Simulation summary

Task: estimate the HSE06 on r²SCAN geometries result for an H on metal at an O vacancy holding one H (charge -1; with two electrons trapped on metals) in amorphous In-Ga-Zn-O (In:Ga:Zn = 2:1:2) (remark: such values missed their lab check, which had only other elements; a learned potential made the glass; most sites may ionize in a larger cell; some sites aren't minima in HSE06; some sites include a lasting rearrangement of the glass; most sites are probably less stable than at charge +1).
Answer: site-averaged ²H quadrupolar coupling magnitude abs(C_Q) over 5 sites bonded to 2 In and 1 Zn 0.047 MHz and ²H quadrupole coupling constant magnitude C_Q averaged over the 3 sites where the ²H bonds to 2 Zn 0.065 MHz

Task: estimate the LAK on r²SCAN geometries result for an H on metal at an O vacancy holding two H (charge +2) in In-Ga-O in the amorphous phase (In:Ga at. ratio 1:1) (remark: such values missed their lab check, which had only other elements; a learned potential made the glass; some sites aren't minima in HSE06).
Answer: mean abs(C_Q) for ²H over 8 sites 0.075 MHz, lowest absolute value of C_Q(²H) across 8 sites 0.062 MHz, ²H C_Q magnitude (max. of 8 sites) 0.086 MHz and 1σ spread in the magnitude of C_Q(²H) across 8 sites 0.009 MHz

Q: What does HSE06 on r²SCAN geometries give for a hydroxyl's H at interstitial H (charge +1) in amorphous form of In2O3 (remark: such values missed their lab check, which had only other elements; a learned potential made the glass; some sites aren't minima in HSE06; some sites include a lasting rearrangement of the glass)?
A: The mean abs(C_Q) for ²H over 29 sites is 0.239 MHz, the lowest absolute value of C_Q(²H) across 29 sites is 0.107 MHz, the ²H C_Q magnitude (max. of 29 sites) is 0.299 MHz, the 1σ spread in the magnitude of C_Q(²H) across 29 sites is 0.047 MHz, the mean abs(C_Q) of ²H over 6 sites where the attached O is coordinated by 2 In is 0.234 MHz and the mean abs(C_Q) of ²H over 22 sites where the attached O is coordinated by 3 In is 0.238 MHz.

Q: What does DFT-r2SCAN give for a hydroxyl's H at interstitial H (charge -1; with two electrons trapped on metals) in In-Zn-O in the amorphous phase (In:Zn at. ratio 1:3) (remark: such values missed their lab check, which had only other elements; a learned potential made the glass; most sites may ionize in a larger cell; most sites include a lasting rearrangement of the glass; most sites are probably less stable than at charge +1)?
A: The mean abs(C_Q) for ²H over 29 sites is 0.231 MHz, the lowest absolute value of C_Q(²H) across 29 sites is 0.093 MHz, the ²H C_Q magnitude (max. of 29 sites) is 0.301 MHz, the 1σ spread in the magnitude of C_Q(²H) across 29 sites is 0.053 MHz, the site-averaged ²H NMR quadrupolar coupling magnitude C_Q (3 sites whose oxygen is bonded to 2 indium and 1 zinc neighbours) is 0.205 MHz and the site-averaged ²H NMR quadrupolar coupling magnitude C_Q (14 sites whose oxygen is bonded to 1 indium and 2 zinc neighbours) is 0.224 MHz.

Q: What does HSE06 on r²SCAN geometries give for an H on metal at interstitial H (charge -1) in amorphous InGaZnO4 generated with a cooling rate of 3 K/ps (remark: such values missed their lab check, which had only other elements; a learned potential made the glass; most sites include a lasting rearrangement of the glass; most sites probably have a lower form)?
A: The site-averaged ²H quadrupolar coupling magnitude abs(C_Q) over 4 sites bonded to 1 In and 1 Ga is 0.052 MHz.